A Zn atom (bonded to 4 O; 2.56 Å from the defect) at interstitial H (charge +1; as a hydroxyl; nearest metals Zn at 2.3 Å, Zn at 2.6 Å, Zn at 2.6 Å, Zn at 2.7 Å and Ga at 2.8 Å) in amorphous-phase InGaZnO4 was studied in LAK on r2SCAN geometries (remark: such values missed their lab check; a learned potential made the glass), where its quadrupole coupling C_Q of ⁶⁷Zn equals 27.4 MHz.